DFT results

Formula & Symmetry & Case & measured & Functional & Remark & Result \\
\hline
HgBr & I4/mmm & - & - & HSEsol & - & computed band gap 3.03 eV \\
C₆H₆N₂O₂ & Pna2₁ & external pressure of 4 GPa & - & r2SCAN+D3(BJ) & - & computed smallest direct gap 2.901 eV \\
AlNaSiSe₄ & I4̄ & in the AgAlSiSe₄ lattice & - & SCAN & doubtful & hole mass (harmonic mean over directions) 1.367 m_e \\
rock-salt KBr & - & uniaxial strain ε = -1.5% along [111] & unstrained KBr (Fm-3m): band gap 7.4 eV & HSE06 & - & computed band gap 5.52 eV \\